DFT results

## In2PdClBr3 (Amm2)
PBEsol results
VRH shear modulus G: 7.79 GPa
Young's modulus E in the Hill approximation: 19.88 GPa
ν_H: 0.276
aggregate compressional wave velocity V_P: 2.324 km s⁻¹
isotropic aggregate V_S: 1.293 km s⁻¹
Debye temperature from elastic wave velocities: 136.3 K